Ba6Gd2Te3O18 (R-3m, #166) was studied in r²SCAN (remark: the magnetic order is undecided), where its highest magnetic moment on any atom equals 6.81 μ_B, its spontaneous magnetization equals 0.00 T and its E(lowest non-FM order) − E(FM) equals 0.0 meV per magnetic atom.